Computed values

## amorphous mixed oxide of indium, gallium and zinc in the atomic proportions 3:1:2, O atom (bonded to 2 In and 1 Ga; 3.96 Å from the defect) at interstitial H (charge +1; as a hydroxyl; nearest metals Zn at 2.3 Å, Zn at 2.5 Å, Zn at 2.8 Å, Ga at 3.1 Å and Zn at 3.1 Å)
DFT (r2SCAN) results
remark: such values missed their lab check; a learned potential made the glass
quadrupole coupling C_Q of ¹⁷O: 4.75 MHz
field-gradient asymmetry η: 0.17

## InAlP2 (No. 115), Sn atom occupying a P lattice site
DFT (r2SCAN) results
distance from the Sn atom to its nearest neighbour, Al (charge -1): 2.55 Å
displacement of the Sn atom from the lattice site (charge -1): 0.06 Å

## non-polar orthorhombic (Pbcn) HfO2 with Sc on 6.25% of the cation sites and compensating vacancies on 1.56% of the O sites, clamped to the polar phase's (001) plane at -2% biaxial strain, in its own lowest orientation, one quasi-random Hf30Sc2O63 cell
DFT (r2SCAN) results
remark: not checked against measurements
energy relative to the polar Pca21 film: 8.3 meV per formula unit

## NiSi2 (No. 225), Ga atom occupying a Ni lattice site
DFT (r2SCAN) results
remark: not checked against measurements
solution energy (against bulk Ga and bulk Ni): 3.74 eV